1. amorphous Al2O3 slab carrying 7.2 F atoms per nm² of surface, etch step HCl(g) → Cl (on 1 Al) + H (on 1 O), with the surface's O-Al and O-Al parted (HCl splitting its H-Cl bond, starting over Al and O), simulation box with 1.11 nm² in-plane area: rev-vdW-DF2//r²SCAN+rVV10 (remark: not checked against measurements; one patch of a glass that a learned potential made; other bonds change too; the surface is metastable, as it has a lower form) energy of the same dissociation (from the separated reactants to its lowest product found, which may be bonded otherwise than in the equation) -1.36 eV
2. F-terminated rutile TiO2(110) with terminal and bridging fluorine densities of 5.2 and 5.2 nm⁻², respectively, etch step *TiF + HF(g) → *TiF-F + H (on 1 O) (HF splitting its H-F bond), periodic surface cell, 1.15 nm² in area: RPBE//r²SCAN+rVV10 (remark: not checked against measurements; an adsorbed atom ends beneath the surface; other bonds change too; sensitive to the slab's thickness; the surface is metastable, as it has a lower form) energy of the same dissociation (from the separated reactants to its lowest product found, which may be bonded otherwise than in the equation) 0.00 eV
3. clean GaN(10-10), etch step Cl2(g) → Cl (on 1 Ga and 1 N) + Cl (on 1 Ga) (Cl2 breaking its Cl-Cl bond), periodic surface cell, 0.99 nm² in area: ωB97M-V//r²SCAN+rVV10 (remark: not checked against measurements) energy of the same dissociation (from the separated reactants to its lowest product found, which may be bonded otherwise than in the equation) -3.26 eV
4. hydroxylated hexagonal La2O3(0001), with 10.0 OH per nm², etch step HCl(g) → Cl (on 2 La) + H (on 1 OH) (HCl splitting its H-Cl bond, starting over La and O), 1.20 nm² cell: rev-vdW-DF2//r²SCAN+rVV10 (remark: not checked against measurements; other bonds change too; the surface has many forms, and lower ones may exist; the surface is metastable, as it has a lower form) energy of the same dissociation (from the separated reactants to its lowest product found, which may be bonded otherwise than in the equation) -2.04 eV